DFT results

HSE06 gives a sheet of CdI2 a computed E_g^dir of 3.660 eV.